First-principles data

the gas-phase reaction SiCl(CH3)3 + Si(NH2)(OSiH3)3 → Si(CH3)3(NHSi(OSiH3)3) + HCl, second reactant: a molecular model of an amino group on oxide; surface modeled: silicon oxynitride by transition-state theory with Eckart tunneling on ωB97M-V//ωB97X-D3(BJ) (remark: not checked against measurements) => base-10 logarithm of the limiting high-pressure rate constant k∞ in cm³ molecule⁻¹ s⁻¹ at 100 °C -28.7, base-10 logarithm of the limiting high-pressure rate constant k∞ in cm³ molecule⁻¹ s⁻¹ at 200 °C -26.4, base-10 logarithm of the limiting high-pressure rate constant k∞ in cm³ molecule⁻¹ s⁻¹ at 300 °C -24.9, base-10 logarithm of the limiting high-pressure rate constant k∞ in cm³ molecule⁻¹ s⁻¹ at 400 °C -23.8